First-principles data

crystal	symmetry	system	method	remark	result	experiment
Cd3MgSSe3	P3m1	-	HLE17	-	hole effective mass (harmonic mean over directions) 0.504 m0	-
lithium carbodiimide (Li₂CN₂)	I4/mmm, no. 139	biaxial ε∥ = -0.5%, (001) plane	optB88-vdW	-	hole effective mass (harmonic mean over directions) 1.132 m0; strain-induced change in total energy 0.125 meV atom⁻¹; average in-plane stress (tensile positive) -0.339 GPa	-
CBrN	R3m, no. 160	-	LDA	-	hole effective mass (harmonic mean over directions) 1.397 m0; GH 8.03 GPa; isotropic Young's modulus in the Voigt–Reuss–Hill (VRH) scheme 20.58 GPa; elastic tensor component C11 16.12 GPa; elastic tensor component C12 6.81 GPa	-
ordered Hf₀.₅Ti₀.₅O₂	Pm, no. 6	using the HfZrO₄ cell parameters	HSE	doubtful	hole effective mass (harmonic mean over directions) 1.243 m0	-
MgTa2O6	P42/mnm	-	GGA-PBEsol	-	hole effective mass (harmonic mean over directions) 1.986 m0	-
Ba₅P₂OSe	P4/mmm, no. 123	-	GGA-PBEsol	-	hole effective mass (harmonic mean over directions) 0.298 m0; GH 23.08 GPa; isotropic Young's modulus in the Voigt–Reuss–Hill (VRH) scheme 58.48 GPa; elastic tensor component C11 87.17 GPa; elastic tensor component C12 18.31 GPa	-
AuCa₂O₂Cl	R3̄m, no. 166	-	LDA	doubtful	hole effective mass (harmonic mean over directions) 6.532 m0	-
CdCs₂ClI₃	Immm, no. 71	-	r²SCAN	doubtful	hole effective mass (harmonic mean over directions) 2.235 m0	-
ordered Cs₁.₅Rb₀.₅Se	I4̄2d, no. 122	-	r²SCAN	doubtful	hole effective mass (harmonic mean over directions) 2.629 m0	-
barium lead zirconium oxide (BaPbZr₂O₆)	Amm2, no. 38	using the BaPbTi₂O₆ cell parameters	revTPSS	-	hole effective mass (harmonic mean over directions) 0.642 m0	-
bromoform (CHBr₃)	P6₃, no. 173	-	r²SCAN	doubtful	hole effective mass (harmonic mean over directions) 6.068 m0	-
sodium thallium niobium oxide (Na₂TlNbO₄)	I4̄2m, no. 121	biaxial ε∥ = +1%, (110) plane	LDA	-	hole effective mass (harmonic mean over directions) 1.978 m0; strain-induced change in total energy 0.463 meV atom⁻¹; average in-plane stress (tensile positive) 0.471 GPa	-
InS	Pnnm	+4.5% shear strain between [010] and [001]	GLLB-SC	-	hole effective mass (harmonic mean over directions) 0.603 m0	-
CaPb2Te3	Immm	+0.5% uniaxial strain along [010]	r²SCAN	-	hole effective mass (harmonic mean over directions) 0.183 m0; strain-induced change in total energy 0.256 meV atom⁻¹; longitudinal stress in uniaxial tension (+) or compression (−) 0.508 GPa	-
lithium thallium gallium selenide (Li₂TlGaSe₄)	I4̄2m, no. 121	+3% [001]/[110] shear strain	r²SCAN	-	hole effective mass (harmonic mean over directions) 0.403 m0; strain-induced change in total energy 1.174 meV atom⁻¹; τ_shear 0.584 GPa	-
ordered AcY₂O₄I₀.₅Br₀.₅	I4/mmm, no. 139	-	r²SCAN	-	hole effective mass (harmonic mean over directions) 1.541 m0	-
C₁₆H₁₅	P1̄, no. 2	-	LDA	doubtful	hole effective mass (harmonic mean over directions) 1.952 m0	-
LuY₂Mg₃N₃O₃	C2/m, no. 12	using the Mg₃LuSc₂N₃O₃ cell parameters	GGA-PBEsol	doubtful	hole effective mass (harmonic mean over directions) 0.209 m0	-
barium palladium sulfide (BaPdS₂)	Cmcm, no. 63	biaxial ε∥ = -3%, (001) plane	HSE	doubtful	hole effective mass (harmonic mean over directions) 1.001 m0	-
In₂BAl₅N₈	Cm, no. 8	-	GGA-PBEsol	doubtful	hole effective mass (harmonic mean over directions) 1.096 m0	-
Cd3Be2Se4Te	R3m	-	r²SCAN	-	hole effective mass (harmonic mean over directions) 0.366 m0; GH 18.27 GPa; isotropic Young's modulus in the Voigt–Reuss–Hill (VRH) scheme 49.20 GPa; elastic tensor component C11 71.38 GPa; elastic tensor component C12 38.54 GPa	-
ZnMg₅S₂Te₄	Cm, no. 8	-	GGA-PBEsol	-	hole effective mass (harmonic mean over directions) 0.414 m0	-
Sn3Bi6Te11Se	Cm	-	rev-vdW-DF2	-	hole effective mass (harmonic mean over directions) 0.097 m0	-
Ge4SeF6	R3	-	r²SCAN+rVV10	-	hole effective mass (harmonic mean over directions) 0.701 m0	-
Zn2TeSO8	P-4m2	-	r²SCAN	doubtful	hole effective mass (harmonic mean over directions) 3.334 m0	-
Ag₂GeS₃	Cc, no. 9	-	SOGGA	doubtful: the gap is so narrow that the bands may be inverted	hole effective mass (harmonic mean over directions) 0.224 m0	-
phosphoryl bromide (POBr₃)	Pmn2₁, no. 31	-	rev-vdW-DF2	doubtful	hole effective mass (harmonic mean over directions) 1.689 m0	-
LiNaGeTeO₆	R3, no. 146	-	r²SCAN	doubtful	hole effective mass (harmonic mean over directions) 4.851 m0	-
C16H20Te2	P-1	-	r²SCAN+D3(BJ)	-	hole effective mass (harmonic mean over directions) 2.856 m0	-
ordered GaTe₀.₂₅Se₀.₇₅	P6₃mc, no. 186	uniaxial ε_[11̄00] = +1.5%, ε⊥ = 0	r²SCAN+D4	-	hole effective mass (harmonic mean over directions) 0.222 m0	-
rutile nickel difluoride	P4₂/mnm, no. 136	-	HSE	not the ground state	hole effective mass (harmonic mean over directions) 4.076 m0; max. atomic spin moment ms 1.812 Bohr magnetons	ordered moment 2 μB (tetragonal, for Ni, 23 K)
C7H4NiO2S7	C2/c	at 2 GPa	r²SCAN+D3(BJ)	doubtful: two programs disagree under rVV10	hole effective mass (harmonic mean over directions) 4.100 m0	-